Computed values

* Si-H cleavage by HF$_{2}$⁻(aq) in SiH(OH)$_{2}$-H, plus 3 explicit H2O, etchant conc. 1 M, proceeding associatively: r2SCAN-D4/SMD//B3LYP-D4 (remark: this method missed its lab check) Gibbs free energy barrier at 25 °C (largest rise from the reactants or any preceding minimum) 37.4 kJ mol⁻¹, log10 k (Eyring, per bond, k in s⁻¹, 25 °C, 1 M etchant) 6.2
* aqueous oxidation of the Si-Sb bond of Si(OH)3-SbH2 (a cluster model of antimony-doped silicon) by H2O2, extra explicit H2O: 3, etchant: 1 mol/L, path: alternative to lowest found, mechanism: multistep oxidation: ωB97M-V/C-PCM//B3LYP-D4 (remark: this method missed its lab check; rough, as a constrained structure stands in for a saddle; probably too high, as this functional overestimates saddles with a long O-O bond) Gibbs free energy barrier at 25 °C (largest rise from the reactants or any preceding minimum) 119.7 kJ mol⁻¹
* oxidation of the Si-C bond in Si(OH)F$_{2}$-CH$_{3}$ (a low-k organosilicate cluster model) by peroxyacetic acid in aqueous solution, 3 additional explicit water molecules, 1 M etchant, stepwise oxidation: ωB97M-V/SMD//B3LYP-D4 (remark: this method missed its lab check; probably too high, as this functional overestimates saddles with a long O-O bond) Gibbs free energy barrier at 25 °C (largest rise from the reactants or any preceding minimum) 134.3 kJ mol⁻¹, log10 k (Eyring, per bond, k in s⁻¹, 25 °C, 1 M etchant) -10.7, Eyring log(k$_{2}$/M⁻¹ s⁻¹) per bond at 25 °C and infinite dilution -10.7
* aq. H$_{2}$O$_{2}$ oxidation of GeH(OH)$_{2}$-SiH$_{3}$ (Ge-Si bond, SiGe cluster model), 3 further explicit waters, etchant at 1 mol/L, a second alternative to the lowest path found, multistep oxidation: LC-ωPBE-D3(BJ)/SMD//B3LYP-D4 (remark: this method missed its lab check; rough, as a constrained structure stands in for a saddle; ωB97M-V's barriers for Ge and SiGe are far above those from measured etch rates) Gibbs free energy barrier at 25 °C (largest rise from the reactants or any preceding minimum) 118.9 kJ mol⁻¹
* the aqueous cleavage of the Si-O bond of SiF3-OAl(OH)2(H2O) (a cluster model of a silicate of Al) by water (helped by H3PO4), 3 further explicit waters, etchant at 1 mol/L, associative path: r2SCAN-D4/SMD//B3LYP-D4 (remark: this method missed its lab check; the metal has fewer neighbors than in many solids, so may react far more easily than its film; the metal may hold too few waters; forms with a further bridge, which can be much lower, were left out) Gibbs free energy barrier at 25 °C (largest rise from the reactants or any preceding minimum) 50.0 kJ mol⁻¹, log10 k (Eyring, per bond, k in s⁻¹, 25 °C, 1 M etchant) 4.0
* Si–N bond cleavage by aqueous HF$_{2}$⁻ in the silicon nitride cluster model SiF$_{3}$-NHSiH$_{3}$, 1 additional explicit water molecule(s), 1 M etchant, competing associative route other than the lowest path found: ωB97M-V/SMD//B3LYP-D4 (remark: this method missed its lab check; rough, as a constrained structure stands in for a saddle; the vibrations don't confirm a saddle; with so few waters the barrier may be far off; ωB97M-V's Si-N barriers are far below those from measured etch rates) Gibbs free energy barrier at 25 °C (largest rise from the reactants or any preceding minimum) 37.0 kJ mol⁻¹
* breaking of the germanium-oxygen (Ge-O) bond of the GeO$_{2}$ model cluster Ge(OH)$_{3}$-OGe(OH)$_{3}$ by ethanedioic acid in water, plus 3 explicit H2O, etchant conc. 1 M, proceeding associatively: r2SCAN-D4/SMD//B3LYP-D4 (remark: this method missed its lab check) Gibbs free energy barrier at 25 °C (largest rise from the reactants or any preceding minimum) 43.1 kJ mol⁻¹, log10 k (Eyring, per bond, k in s⁻¹, 25 °C, 1 M etchant) 5.2
* GeH(OH)$_{2}$-GeH$_{3}$ + H$_{2}$SO$_{5}$ reaction in water (Ge–Ge bond oxidation, Ge cluster model), 3 additional explicit solvent waters, etchant standard state 1 mol/L, etchant pieces together from the start, non-lowest alternative, multistep oxidation: ωB97M-V/C-PCM//B3LYP-D4 (remark: this method missed its lab check; probably too high, as this functional overestimates saddles with a long O-O bond; ωB97M-V's barriers for Ge and SiGe are far above those from measured etch rates) Gibbs free energy barrier at 25 °C (largest rise from the reactants or any preceding minimum) 108.2 kJ mol⁻¹
* aqueous cleavage of the Si-O bond of SiF3-OAl(OH)3⁻ (a cluster model of a silicate of Al) by F⁻, plus 3 explicit H2O, etchant conc. 1 M, proceeding associatively: LC-ωPBE-D3(BJ)/SMD//B3LYP-D4 (remark: this method missed its lab check; continuum solvation is poor at so high a charge; the metal has fewer neighbors than in many solids, so may react far more easily than its film; the metal may hold too few waters; forms with a further bridge, which can be much lower, were left out) Gibbs free energy barrier at 25 °C (largest rise from the reactants or any preceding minimum) 49.7 kJ mol⁻¹, log10 k (Eyring, per bond, k in s⁻¹, 25 °C, 1 M etchant) 4.1
* aqueous cleavage of the Zn-O bond of Zn(OH)(H2O)2-OSn(OH)3 (a cluster model of an oxide of In, Ga, Zn or Sn, such as IGZO or ITO) by water, model with 3 extra explicit waters, bond hydrolysis in pure water: ωB97M-V/SMD//B3LYP-D4 (remark: this method missed its lab check; the metal has fewer neighbors than in many solids, so may react far more easily than its film; the metal may hold too few waters; ωB97M-V's barriers on metals are below measured ones; forms with a further bridge, which can be much lower, were left out) Gibbs free energy barrier at 25 °C (largest rise from the reactants or any preceding minimum) 32.7 kJ mol⁻¹, log10 of the Eyring rate constant per bond (s⁻¹) in pure water at 25 °C 7.1
* aqueous HF/H$_{3}$O⁺ cleavage of the Ge-F bond in Ge(OH)$_{3}$-F, with 3 extra waters treated explicitly, 1 mol L⁻¹ preassembled etchant, via an associative path other than the lowest path identified: ωB97M-V/C-PCM//B3LYP-D4 (remark: this method missed its lab check) Gibbs free energy barrier at 25 °C (largest rise from the reactants or any preceding minimum) 42.2 kJ mol⁻¹
* H$_{3}$O⁺-assisted aqueous hydrolysis of the Hf-O bond in the Hf silicate cluster Hf(OH)$_{3}$-OSi(OH)$_{3}$, hydrolysis reaction, 3 additional explicit waters, etchant concentration 1 mol/L: LC-ωPBE-D3(BJ)/SMD//B3LYP-D4 (remark: this method missed its lab check; the metal has fewer neighbors than in many solids, so may react far more easily than its film; the metal may hold too few waters; ωB97M-V's barriers on metals are below measured ones; forms with a further bridge, which can be much lower, were left out) Gibbs free energy barrier at 25 °C (largest rise from the reactants or any preceding minimum) 57.0 kJ mol⁻¹, log10 k (Eyring, per bond, k in s⁻¹, 25 °C, 1 M etchant) 2.8
* scission by HF(aq) with HCl(aq) of the Si–N bond in the Si(NH$_{2}$)$_{2}$(OH)-NH$_{2}$ cluster model of SiN_x, 3 additional explicit water molecules, 1 M preassociated etchant, associative pathway: DLPNO-CCSD(T)/CBS//B3LYP-D4 plus ωB97M-V/SMD solvation (remark: this method missed its lab check; ωB97M-V's Si-N barriers are far below those from measured etch rates) Gibbs free energy barrier at 25 °C (largest rise from the reactants or any preceding minimum) 39.0 kJ mol⁻¹, log10 k (Eyring, per bond, k in s⁻¹, 25 °C, 1 M preassociated etchant) 6.0
* bond-breaking attack by aqueous HF$_{2}$⁻, with NH$_{4}$⁺ present, on the Si–O bond of the low-k SiOCH model cluster Si(CH$_{3}$)(OH)$_{2}$–OSi(OH)$_{3}$, 3 additional explicit water molecules, 1 M preassociated etchant, associative pathway: LC-ωPBE-D3(BJ)/SMD//B3LYP-D4 (remark: this method missed its lab check) Gibbs free energy barrier at 25 °C (largest rise from the reactants or any preceding minimum) 57.6 kJ mol⁻¹, log10 k (Eyring, per bond, k in s⁻¹, 25 °C, 1 M preassociated etchant) 2.7
* the aqueous cleavage of the Si-C bond of SiF3-CH2Cl (a cluster model of a low-k film, as made or after a plasma) by HF, 3 further explicit waters, etchant at 1 mol/L, associative path: LC-ωPBE-D3(BJ)/SMD//B3LYP-D4 (remark: this method missed its lab check) Gibbs free energy barrier at 25 °C (largest rise from the reactants or any preceding minimum) 133.5 kJ mol⁻¹, log10 k (Eyring, per bond, k in s⁻¹, 25 °C, 1 M etchant) -10.6
* Si–N scission of a water-solvated silicon nitride cluster (Si(NHSiH$_{3}$)(NH$_{2}$)$_{2}$-NHSiH$_{3}$) by H$_{3}$PO$_{4}$ in combination with the H$_{3}$O⁺ cation, 3 additional explicit water molecules, 1 M preassociated etchant, associative pathway: LC-ωPBE-D3(BJ)/SMD//B3LYP-D4 (remark: this method missed its lab check; probably overstates the barrier, as another protonated group would leave first; ωB97M-V's Si-N barriers are far below those from measured etch rates) Gibbs free energy barrier at 25 °C (largest rise from the reactants or any preceding minimum) 40.7 kJ mol⁻¹, log10 k (Eyring, per bond, k in s⁻¹, 25 °C, 1 M preassociated etchant) 5.7